According to GGA-PBEsol, Pt3PdIn2 (P4/mmm) has a calculated band gap E<sub>g</sub> of 0.00 eV. At the HSE06 hybrid DFT level, BaMgAg2As2O8 (P-3) shows a calculated minimum direct energy gap of 4.090 eV.